Simulation summary

r²SCAN+rVV10//rev-vdW-DF2 gives H2 adsorbed on Mo(110) precovered with 6.2 Br per nm² (1.12 nm² cell) (remark: the same calculation in rev-vdW-DF2 missed its lab check on clean surfaces; it may split as it lands) a coverage-induced change in adsorption energy from the clean surface (positive if weaker) of 0.09 eV.
optB88-vdW//rev-vdW-DF2 predicts that H2 adsorbed on Ru(10-15) precovered with 8.9 O per nm² (1.35 nm² cell) (remark: the same calculation in rev-vdW-DF2 missed its lab check on clean surfaces; it may split as it lands; the search may have missed a lower arrangement of the layer) has a coverage-induced change in adsorption energy from the clean surface (positive if weaker) of 0.37 eV.